DFT-r2SCAN predicts that HfTaV4N6 [P3m1] (-0.8% biaxial strain in the (10-10) plane) has an electronic DOS in a window of about ±0.4 eV centered on the Fermi energy of 0.695 states/eV per atom, an E(ε) − E(0) of 2.066 meV per atom and an average in-plane stress (tensile positive) of -4.232 GPa.